With DFT-LDA, we obtain for ordered Ge0.5Si0.5O2 (space group No. 31) (sheared by +4.5% between the [001] and [100] axes) a directional harmonic mean hole mass ⟨1/mh*⟩⁻¹ of 1.266 m0.

With DFT (PBEsol), we obtain for NaTa3O8 (space group No. 59) (under uniaxial strain of -1.2% in the [010] direction) (remark: doubtful) a directional harmonic mean hole mass ⟨1/mh*⟩⁻¹ of 2.566 m0.

With WC, we obtain for cubic perovskite sodium metatantalate (remark: doubtful) a directional harmonic mean hole mass ⟨1/mh*⟩⁻¹ of 1.612 m0.

Calculations on ScAlN2 (space group R-3m) (+2% biaxial strain in the (0001) plane) with DFT (PBE) yield a directional harmonic mean hole mass ⟨1/mh*⟩⁻¹ of 0.452 m0, a ΔE vs. the undeformed cell of 12.86 meV per atom and a mean in-plane stress σ∥ (positive = tensile) of 9.858 GPa.

Calculations on ordered Sn0.5Si0.5O2 (space group No. 5) (ε_biax = -1.2% in the (010) plane) with DFT (PBEsol) yield a directional harmonic mean hole mass ⟨1/mh*⟩⁻¹ of 2.207 m0.

With DFT-LDA, we obtain for BNT (space group No. 99) (remark: doubtful) a directional harmonic mean hole mass ⟨1/mh*⟩⁻¹ of 1.560 m0, a shear modulus (VRH average) of 31.28 GPa, a Hill-averaged Young's modulus of 86.23 GPa and a ν (Hill average) of 0.378.

With DFT (PBEsol), we obtain for ordered In0.6Ga0.2Al0.2P (space group No. 44) a directional harmonic mean hole mass ⟨1/mh*⟩⁻¹ of 0.191 m0.

Calculations on vacancy-ordered double perovskite Cs2SnCl6 (space group Fm-3m) with rVV10 (remark: doubtful) yield a directional harmonic mean hole mass ⟨1/mh*⟩⁻¹ of 1.523 m0.

With DFT (PBE), we obtain for ordered CsSnCl1.5I1.5 (space group No. 115) a directional harmonic mean hole mass ⟨1/mh*⟩⁻¹ of 0.095 m0.

With mBJ, we obtain for CSiO4 (space group No. 109) (under uniaxial strain of +2.4% in the [110] direction) a directional harmonic mean hole mass ⟨1/mh*⟩⁻¹ of 3.040 m0.

With DFT (PBEsol), we obtain for lithium ditungstate (space group No. 2) (ε_biax = +1% in the (001) plane) (remark: doubtful: two programs disagree under PBEsol) a directional harmonic mean hole mass ⟨1/mh*⟩⁻¹ of 5.181 m0.

Calculations on trisodium antimonate (space group No. 218) with PW91 yield a directional harmonic mean hole mass ⟨1/mh*⟩⁻¹ of 3.275 m0.